## Sc4Ru3Sn (R-3m)
r²SCAN results
⟨q_Bader⟩(Sc): 1.49 e
⟨q_Bader⟩(Ru): -1.60 e
⟨q_Bader⟩(Sn): -1.13 e

## monoclinic strontium lanthanum tantalum oxide (Sr5La6Ta4O24) (#15)
r²SCAN results
⟨q_Bader⟩(Sr): 1.61 e
⟨q_Bader⟩(La): 2.15 e
⟨q_Bader⟩(Ta): 2.97 e
⟨q_Bader⟩(O): -1.37 e

## monoclinic Y6Te3SeS2 (#12)
r²SCAN+rVV10 results
⟨q_Bader⟩(Y): 1.64 e
⟨q_Bader⟩(Te): -1.44 e
⟨q_Bader⟩(Se): -1.70 e
⟨q_Bader⟩(S): -1.91 e

## orthorhombic NiGeSe (#29)
r²SCAN results
⟨q_Bader⟩(Ni): 0.06 e
⟨q_Bader⟩(Ge): 0.43 e
⟨q_Bader⟩(Se): -0.49 e